Calculated properties

GGA-PBEsol predicts that In substituting for Cu in CuCNS (P63mc) (1 in 18) has a substitution energy of 0.95 eV. GGA-PBEsol predicts that Ga substituting for Pt (site 5 of 7) in Pt7Ag5 (Cm) (1 in 21) has a substitution energy of -1.26 eV.